DFT results

Ru(cyclo-CH2CHCHCHCHCH)* → Ru* + cyclo-CH2CHCHCHCHCH* on Ru(0001); optB88-vdW//rev-vdW-DF2 (remark: this method puts whole depositions too far uphill); reaction energy with each species adsorbed separately -0.45 eV
reaction Mo(N(CH3)2)* + O* → Mo(CH3NCH2)* + OH* on Mo(321); optB88-vdW//rev-vdW-DF2 (remark: this method puts whole depositions too far uphill); reaction energy with each species adsorbed separately 0.10 eV
a-Si3N4 with 4.3 NH2/nm² and 4.3 NH/nm², reaction N-H* + MoO2Cl2 → N-MoO2Cl* + HCl at a full inhibitor layer of benzotriazole (bound by benzotriazole + NH2* → C6H4N3* + NH3; 3.4 per nm²), slab cell with a surface area of 1.16 nm²; rev-vdW-DF2//r2SCAN+rVV10 (remark: not checked against measurements; its edge-sharing tetrahedra may be unusually reactive; one patch of a glass that a learned potential made; other bonds change too; the slab has a lower form); E(separated products) − E(separated reactants) 0.54 eV
a-SiO2 with an OH site density of 4.1 sites/nm², reaction [C6H4N3]* + Ru(tmm)(CO)3 → [C6H4N3]Ru(tmm)(CO)2* + CO (Ru(tmm)(CO)3 = tricarbonyl(trimethylenemethane)ruthenium) at a full inhibitor layer of benzotriazole (bound by benzotriazole + OH* → C6H4N3* + H2O; 2.1 per nm²), slab cell with a surface area of 1.45 nm²; rev-vdW-DF2//r2SCAN+rVV10 (remark: not checked against measurements; one patch of a glass that a learned potential made; the separated products may be too high; the slab has a lower form); E(separated products) − E(separated reactants) 0.52 eV
Cu2O(100) with 5.6 bridging OH per nm² (a model of copper's native oxide), reaction Ru(EtCp)(dmpd) → C14H19Ru* + H* (by C-H scission; Ru(EtCp)(dmpd) = (2,4-dimethylpentadienyl)(ethylcyclopentadienyl)ruthenium), 1.43 nm² cell; r2SCAN+rVV10 (remark: not checked against measurements); reaction energy from the separated reactants to the adsorbed products -0.05 eV
otherwise unpassivated Si(001)-(2×1), reaction H* + H* → H2(g) (recombinative desorption) at facing atoms of two dimer rows (Si-H and Si-H), lateral cell area of 2.36 nm²; r2SCAN+rVV10 (remark: not checked against measurements; a bare dimer is flat rather than buckled in some state; a state with two lone dangling bonds may have a lower, spin-polarized form; its electronic state is in doubt); energy change of reaction up to the adsorbed products 2.10 eV
otherwise H-covered 4H-SiC(0001) with bilayer steps, reaction SiHCl(g) → SiHCl* (addition to dangling bonds; the Si atom bridges the two sites) at an atom of a step's edge and the lower terrace's nearest (bare C and bare Si), 2.62 nm² cell; RPBE//r2SCAN+rVV10 (remark: not checked against measurements); reaction energy from separated reactants to product -3.86 eV
a-Al2O3 with an OH site density of 7.2 sites/nm², reaction O-H* + MoO2Cl2 → O-MoO2Cl* + HCl at a full inhibitor layer of CF3COOH (bound by CF3COOH + OH* → C2O2F3* + H2O; 3.6 per nm²), slab cell with a surface area of 1.11 nm²; rev-vdW-DF2//r2SCAN+rVV10 (remark: not checked against measurements; one patch of a glass that a learned potential made; other bonds change too; the slab has a lower form); reaction energy from the separated reactants to the adsorbed products 0.14 eV; E(separated products) − E(separated reactants) 0.39 eV
*HCOO → *CO2 + *H on Ir(111) predosed with fluorine to 13.6 atoms nm⁻², lateral cell area: 1.03 nm²; r2SCAN+rVV10//rev-vdW-DF2 (remark: not checked against measurements); reaction energy with each species adsorbed separately 0.34 eV
bare cubic TaN(100), distorted, reaction H2 → H* + H* (on the surface's metal atoms), slab cell with a surface area of 1.54 nm²; optB88-vdW//r2SCAN+rVV10 (remark: not checked against measurements; a structure isn't fully relaxed; its electronic state is in doubt; the ideal slab's distortion is peculiar to this cell); reaction energy from the separated reactants to the adsorbed products -0.94 eV
TiN(111) capped with a complete NH layer in place of the next N layer, reaction N-H* + MoO2Cl2 → N-MoOCl2(OH)*, slab cell with a surface area of 0.93 nm²; optB88-vdW//r2SCAN+rVV10 (remark: not checked against measurements); energy change from isolated reactants to adsorbed products, surface annealed -1.24 eV
SiH2Br2* → SiHBr2* + H* on the Si-terminated C54-TiSi2(111) surface; rev-vdW-DF2 (remark: not checked against measurements); reaction energy with each species adsorbed separately -0.56 eV
CH3CNHCH* → CH3CNHC* + H* on Rh(111); r2SCAN+rVV10//rev-vdW-DF2 (remark: not checked against measurements; the slab's lower magnetic state isn't used); reaction energy with each species adsorbed separately 0.10 eV
AlF3* → AlF2* + F* on W(110); rev-vdW-DF2 (remark: this method puts whole depositions too far uphill); reaction energy with each species adsorbed separately 0.48 eV
Al(C2H5)3F(ads) → Al(C2H5)2F(ads) + C2H5(ads) on Al3Ta(110) with Al termination; RPBE//rev-vdW-DF2 (remark: this method puts whole depositions too far uphill); reaction energy with each species adsorbed separately -0.26 eV
clean Cu(111), reaction [C2H3O2]* + HfI4 → I* + [C2H3O2]HfI3* at a full inhibitor layer of acetic acid (bound by AcOH → C2H3O2* + ½ H2; 6.7 per nm²), less one molecule per cell,, slab cell with a surface area of 1.48 nm²; optB88-vdW//r2SCAN+rVV10 (remark: not checked against measurements); reaction energy from the separated reactants to the adsorbed products -2.61 eV